First-principles data

DD-r²SCANH predicts that Mg2PbZnS4 (Pm) has a calculated band gap of 2.20 eV.
r2SCAN meta-GGA gives As<sub>5</sub>B<sub>2</sub>Ga<sub>4</sub>Sb (#156) a lattice constant a of 3.869 Å, a lattice constant c of 19.12 Å, a density of 5.338 g/cm³ and a mean distance to the nearest neighbour of 2.295 Å.
HISS gives Ag<sub>2</sub>Cu<sub>2</sub>Pd<sub>5</sub>Sn<sub>3</sub> (#44) (+1.2% axial strain in the [001] direction) a calculated band gap of 0.00 eV.
SevenNet-0 (machine-learned potential) predicts that BaCdLaSrTe<sub>4</sub> (#74) (ordered, space group Imma, 50% unlike pairs) has a volume of 36.6 Å³ per atom.